Simulation summary

Ag2ZnScF7 (silver zinc scandium fluoride) in Imm2 by r2SCAN (remark: has imaginary modes) => high-frequency dielectric constant ε∞ 2.60, refractive index n 1.61, birefringence δ 0.019, reflectivity below the band gap 0.055, optical polarizability 12.8 Å³ per formula unit, highest polar LO phonon frequency 582 cm⁻¹
Cs2Sr2(CO3)3 in I213 by r2SCAN => high-frequency dielectric constant ε∞ 2.64, refractive index n 1.62, birefringence δ 0.000, reflectivity below the band gap 0.057, optical polarizability 21.4 Å³ per formula unit, highest polar LO phonon frequency 1496 cm⁻¹
Al2CO in P-4m2 by r2SCAN => high-frequency dielectric constant ε∞ 5.02, ε0 − ε∞ 5.81, refractive index n 2.24, birefringence δ 0.198, reflectivity below the band gap 0.147, optical polarizability 6.07 Å³ per formula unit; vs expt.: Al2CO (hexagonal, P63mc): refractive index = 2.11 (at 589 nm, in the basal plane)
β-Tm2Si2O7 by r2SCAN => high-frequency dielectric constant ε∞ 3.04, ε0 − ε∞ 5.35, refractive index n 1.74, birefringence δ 0.058, reflectivity below the band gap 0.074, optical polarizability 13.4 Å³ per formula unit
YOCl in R-3m by r2SCAN and r2SCAN+rVV10 => high-frequency dielectric constant ε∞ 3.38, ε0 − ε∞ 4.16, refractive index n 1.84, birefringence δ 0.102, reflectivity below the band gap 0.087, optical polarizability 6.08 Å³ per formula unit
AgZn2F5 (silver zinc fluoride) in Cmcm by HSE06 => high-frequency dielectric constant ε∞ 2.42, refractive index n 1.56, birefringence δ 0.009, reflectivity below the band gap 0.047, optical polarizability 7.91 Å³ per formula unit
Co(AsF6)2 in P-1 by r2SCAN+U+rVV10 and HSE06 => high-frequency dielectric constant ε∞ 2.14, ε0 − ε∞ 2.15, refractive index n 1.46, birefringence δ 0.013, reflectivity below the band gap 0.036, optical polarizability 11.6 Å³ per formula unit
CaY3Ti4O12 (calcium yttrium titanium oxide) in P1 by HSE06 => high-frequency dielectric constant ε∞ 4.95, refractive index n 2.23, birefringence δ 0.069, reflectivity below the band gap 0.144, optical polarizability 31.4 Å³ per formula unit
TlLuSe2 (thallium lutetium selenide) in R-3m by HSE06 => high-frequency dielectric constant ε∞ 7.32, refractive index n 2.71, birefringence δ 0.168, reflectivity below the band gap 0.212, optical polarizability 17.7 Å³ per formula unit
W3MoSe8 (tungsten molybdenum selenide) in P-6m2 by r2SCAN and r2SCAN+rVV10 => high-frequency dielectric constant ε∞ 12.0, ε0 − ε∞ 0.17, refractive index n 3.46, birefringence δ 1.310, reflectivity below the band gap 0.305, optical polarizability 46.5 Å³ per formula unit
CaNi3(P2O7)2 in P21/c by HSE06 => high-frequency dielectric constant ε∞ 2.95, refractive index n 1.72, birefringence δ 0.024, reflectivity below the band gap 0.070, optical polarizability 22.7 Å³ per formula unit
ZrMoO4 in I41/amd by HSE06 => high-frequency dielectric constant ε∞ 5.80, refractive index n 2.41, birefringence δ 0.026, reflectivity below the band gap 0.171, optical polarizability 9.28 Å³ per formula unit
olivine-type Li2ZnI4 by HSE06 => high-frequency dielectric constant ε∞ 3.93, refractive index n 1.98, birefringence δ 0.050, reflectivity below the band gap 0.109, optical polarizability 25.6 Å³ per formula unit
graftonite Fe3(PO4)2 by r2SCAN+U and HSE06 => high-frequency dielectric constant ε∞ 3.05, ε0 − ε∞ 7.48, refractive index n 1.75, birefringence δ 0.015, reflectivity below the band gap 0.074, optical polarizability 14.7 Å³ per formula unit; vs expt.: Fe3(PO4)2 (sarcopside, P21/c): refractive index = 1.73 (at 589 nm, greatest principal value, natural mineral)
MgGeN2 in I-42d by r2SCAN => high-frequency dielectric constant ε∞ 4.72, ε0 − ε∞ 4.01, refractive index n 2.17, birefringence δ 0.081, reflectivity below the band gap 0.137, optical polarizability 6.20 Å³ per formula unit
Fe(C4H4N8)(SCN)2·2H2O in P-1 by HSE06 => high-frequency dielectric constant ε∞ 3.48, refractive index n 1.87, birefringence δ 0.398, reflectivity below the band gap 0.091, optical polarizability 34.3 Å³ per formula unit
Zn2MnPd2O8 (zinc manganese palladium oxide) in C2/m by HSE06 => high-frequency dielectric constant ε∞ 6.33, refractive index n 2.52, birefringence δ 0.561, reflectivity below the band gap 0.186, optical polarizability 21.6 Å³ per formula unit
NaAgO (sodium silver oxide) in I4/mmm by r2SCAN => high-frequency dielectric constant ε∞ 4.29, ε0 − ε∞ 1.88, refractive index n 2.07, birefringence δ 0.227, reflectivity below the band gap 0.122, optical polarizability 6.38 Å³ per formula unit
TiMnIrSi (titanium manganese iridium silicide) in F-43m by HSE06 => high-frequency dielectric constant ε∞ 17.6, refractive index n 4.20, birefringence δ 0.000, reflectivity below the band gap 0.379, optical polarizability 10.3 Å³ per formula unit
LaAg3S3 (lanthanum silver sulfide) in R-3 by r2SCAN => high-frequency dielectric constant ε∞ 6.97, ε0 − ε∞ 8.01, refractive index n 2.64, birefringence δ 0.067, reflectivity below the band gap 0.203, optical polarizability 25.5 Å³ per formula unit
Ba3SrGe2O8 in P-3m1 by r2SCAN (remark: has imaginary modes) => high-frequency dielectric constant ε∞ 3.38, refractive index n 1.84, birefringence δ 0.079, reflectivity below the band gap 0.087, optical polarizability 25.0 Å³ per formula unit, highest polar LO phonon frequency 875 cm⁻¹
TiSn2O4 in P42/mbc by HSE06 => high-frequency dielectric constant ε∞ 5.94, refractive index n 2.44, birefringence δ 0.069, reflectivity below the band gap 0.175, optical polarizability 16.0 Å³ per formula unit
C12H16CoN2O8 in Imm2 by HSE06 => high-frequency dielectric constant ε∞ 2.73, refractive index n 1.65, birefringence δ 0.171, reflectivity below the band gap 0.060, optical polarizability 29.5 Å³ per formula unit
Sr2CaO3 (strontium calcium oxide) in P-3m1 by HSE06 => high-frequency dielectric constant ε∞ 3.37, refractive index n 1.84, birefringence δ 0.001, reflectivity below the band gap 0.087, optical polarizability 10.1 Å³ per formula unit